phosphorus dopant replacing silicon at site 2 of atomic plane 5 (coordinated by 4 Si) at the interface between silicon and amorphous Ti<sub>0.33</sub>Si<sub>0.67</sub>, sample 1 | r2SCAN (VASP, relaxed) | energy of segregation from the bulk -0.343 eV | ΔΦ<sub>Bn</sub> -0.987 eV | ΔV (doped − undoped) -0.876 Å3
boron dopant replacing silicon at site 1 of atomic plane 3 (coordinated by 4 Si) at the interface between silicon and amorphous Ti<sub>0.33</sub>Si<sub>0.67</sub>, sample 3 | r2SCAN (our DFT code, unrelaxed) | energy of segregation from the bulk -0.303 eV | ΔΦ<sub>Bn</sub> 0.712 eV
Sb for Si in the film (site 12, with 5 Ti, 1 Ge and 1 Si as neighbours) at a contact of amorphous Ti0.33(Si,Ge)0.67 on Si0.5Ge0.5, sample 1 | r2SCAN (VASP, relaxed) | energy of segregation from the bulk -1.23 eV | ΔΦ<sub>Bn</sub> -0.00971 eV | ΔV (doped − undoped) 5.92 Å3
As for Si in plane 3 (site 1, with 4 Si as neighbours) at a contact of amorphous Ti0.33Si0.67 on Si, sample 3 | r2SCAN (our DFT code, unrelaxed) | energy of segregation from the bulk -0.315 eV | ΔΦ<sub>Bn</sub> -0.755 eV